[r²SCAN] MgHg2ZnS4 (space group I-42m): average volume per atom = 23.4 Å3/atom
[HSE06] NdTiTaO6 (space group Pna2_1) (remark: 4f levels left out): calculated minimum direct band gap = 4.72 eV
[r²SCAN] RbBaNiH6 (space group F-43m): average volume per atom = 14.1 Å3/atom
[derived from HSE06 and from r2SCAN's bands with HSE06's correction to the gap (with spin-orbit coupling)] YHI2 (space group P6_3/mmc): calculated SOC-corrected band gap = 3.50 eV
[r²SCAN] Pb2BrCl3 (space group R3m): total magnetic moment per atom = 0.00 μB/atom
[r2SCAN+rVV10] ZrTe (space group P-6m2): formation enthalpy = -1.07 eV atom⁻¹
[Boltzmann equation in PET-MAD, on a structure that the potential relaxed and DFT didn't] Ag2PbO2 (space group C2/c), temperature: 300: relative coherence contribution to the lattice thermal conductivity at 300 K (BTE, machine-learned potential) = 6 %, relative contribution of four-phonon processes to the scattering of heat-carrying modes at 300 K, from the Boltzmann transport equation with a machine-learned potential = 18 %, phonon MFP at 50% of cumulative κL at 300 K from the Boltzmann transport equation with an MLIP = 15.9 nm
[HSE06] Li2HgSiTe4 (space group I-4): calculated bandgap = 2.40 eV
[PBEsol, from the optical spectrum] YCBr (space group C2/m), wavelength: 633, thickness: 10: conduction-electron plasma energy = 3.71 eV
[DD-r2SCANH] LiClF2 (space group C2/m): calculated bandgap = 5.90 eV
[HSE06] As2O3 (space group Cc): calculated minimum direct band gap = 5.35 eV; vs experiment: As2O3 (monoclinic, P21/c): band gap 4.0 eV
[PBE] Ca2ZnSi3N6 (space group P1): formation enthalpy = -1.05 eV atom⁻¹
[r²SCAN] LiBiO2 (space group P2/c): Fröhlich αe = 1.37, Eb of the large electron polaron = 81.2 meV, hole Fröhlich coupling constant α = 2.50, hole Fröhlich polaron binding energy E_pol = 151.9 meV, optical dielectric constant entering the Fröhlich polaron model = 4.56, static dielectric constant used in the polaron calculation = 10.7
[r2SCAN+rVV10] Na5LiB2P4 (space group P2_1): average volume per atom = 21.1 Å3/atom
[r²SCAN] Ba2LaAg5S6 (space group C2/m): me* = 0.72 m0
[r2SCAN+rVV10, from the optical spectrum] YBrF (space group P4/nmm): conduction-electron plasma energy = 2.00 eV
[r²SCAN] CaNi2Ge2 (space group I4/mmm): average volume per atom = 16.4 Å3/atom
[r²SCAN] NaAlTe2 (space group I-42d): total magnetic moment per atom = 0.00 μB/atom
[PBEsol] CaBeSi (space group P4/nmm): line resistivity at 8 nm linewidth and 300 K (square cross-section) = 84.5 micro-ohm cm
[r²SCAN] RbK(IO3)2 (space group R3): calculated density = 3.95 g/cc, energy above the lowest-energy combination of other phases = 46 meV/atom, atomisation energy per atom = 3.07 eV atom⁻¹
[GW (G0W0@r2SCAN)] Li3MgTaO5 (space group Cm): calculated bandgap = 6.34 eV
[HSE06] GeI3F (space group R3m): calculated minimum direct band gap = 2.83 eV
[r²SCAN] LiAl7 (space group Fm-3m): logarithmic average phonon frequency ω_log in r2SCAN = 27.0 meV, London magnetic penetration depth of the defect-free crystal from r2SCAN = 26 nm, ξ0 (clean limit, r2SCAN) = 1918 nm, r2SCAN product λ⟨ω²⟩ of EPC constant and mean square phonon frequency = 379 meV²
[r²SCAN] Mg3TeO6 (space group R3): maximum electromechanical coupling coefficient k_t² = 0.9 %, largest d33 over all crystal orientations = 2.0 pC/N, piezoelectric coefficient e33 along the direction of its maximum = 0.46 C m⁻², largest transverse piezoelectric stress coefficient e31,f of a film clamped in plane = 0.34 C m⁻², largest g33 over all crystal orientations = 23.9 mV m/N, max. harvester FoM e31,f²/ε = 1.6 GPa